{"compound": "an As vacancy near the interface of pseudomorphic Al0.25Ga0.75As on GaAs(001)", "system": "6.4 Å into the GaAs from interface 1, at a site bonded to 4 Ga", "method": "HSE06", "remark": "one site in one model; one charge is only metastable; this method missed its lab check", "thermodynamic charge transition level ε(+2/+1) referenced to the Al0.25Ga0.75As valence band maximum [eV]": -0.09, "trap depth below the Al0.25Ga0.75As conduction band edge, +2/+1 transition [eV]": 1.66}